Compound & System & Theory & Remark & Result \\
\hline
CFCO adsorbed on Ru(0001) & - & RPBE//rev-vdW-DF2 & the same calculation in rev-vdW-DF2 missed its lab check & ΔE$_{form}$ (ref. H$_2$O(g), CH$_4$(g), HF(g), H$_2$(g)) 4.18 eV \\
CCHCO on Mo(110) & - & optB88-vdW//rev-vdW-DF2 & the same calculation in rev-vdW-DF2 missed its lab check & formation energy E$_f$ with respect to gaseous CH$_4$, H$_2$O and H$_2$ 2.43 eV \\
oxygen interstitial (O_i) in a-InGaZnO$_4$ quenched at a rate of 270 K/ps & at a site where it rests at charge 0 as a peroxide ion, with O bonded to Zn at 2.02 Å, Ga at 2.06 Å, and O bonded to Ga at 1.98 Å, Zn at 2.03 Å, Fermi level at the conduction band minimum, against ½O2 & HSE06 (relaxed in HSE06) & a learned potential made the glass; not checked against measurements, and a related check on crystals missed; one site in one model; includes a lasting rearrangement of the glass & formation energy in charge state 0 0.52 eV; formation energy in charge state -1 -0.59 eV; formation energy in charge state -2 -1.97 eV \\